{"compound": "clean NiSi(010) slab (Miller indices referred to the Pnma cell with b shortest)", "system": "Sn atom (in C6H18N3Sn; bonded to 3 N, and to Ni of the surface) of reacted Sn(NMe2)4 (split into C6H18N3Sn (on Ni and Si) and C2H6N (on Si)), surface coverage 0.44 nm⁻²", "method": "PBEsol ΔSCF on r²SCAN+rVV10 geometries", "remark": "its lab check passed, but had no case like this; the thin slab distorts; the surface is metastable, as it has a lower form; its calibration, in a metal, may not carry over; other products may be lower", "BE(Sn 3d5/2) relative to the Fermi edge with single-line experimental calibration [eV]": 485.94}
{"compound": "bare MgO (100) substrate", "system": "Sn atom (bonded to 4 N, and to O of the surface) of intact adsorbed Sn(NMe2)4, surface coverage 0.71 nm⁻²", "method": "HSE06 ΔSCF on r²SCAN+rVV10 geometries", "remark": "its lab check passed, but had no case like this; its calibration, in a metal, may not carry over", "BE(Sn 3d5/2) relative to E_vac of the surface prior to adsorption (single-line experimental calibration) [eV]": 491.08}
{"compound": "(111) surface of iridium with 25% of its fcc hollows occupied by oxygen in a 2×2 superstructure", "system": "Sn atom (in ClSn; bonded to Cl, and to 3 Ir of the surface) of reacted SnCl4 (split into ClSn (on Ir) and 3 × Cl (on Ir)), surface coverage 0.98 nm⁻²", "method": "RPBE ΔSCF on r²SCAN+rVV10 geometries", "remark": "its lab check passed, but had no case like this; its calibration, in a metal, may not carry over; other products may be lower", "BE(Sn 3d5/2) relative to the Fermi edge with single-line experimental calibration [eV]": 485.56}